First-principles data

PBEsol run on (100)-oriented SmZn2Al2 surface (I4/mmm, no. 139), 8.3 Å thick layer (remark: not the ground state) finished: surface energy = 1.28 J m-2
PBEsol run on (100)-oriented W2Al5 surface (P4/mbm, no. 127), 13.7 Å thick layer finished: surface energy = 2.27 J m-2
PET-OMat-S (machine-learned potential) run on (101)-oriented WCo3Al2 surface (P4/mmm, no. 123), 7.9 Å thick layer finished: surface energy = 2.68 J m-2
HSE06 run on (10-10)-oriented Zn6S5Se surface (P31m, no. 157), 5.7 Å thick layer finished: surface energy = 0.44 J m-2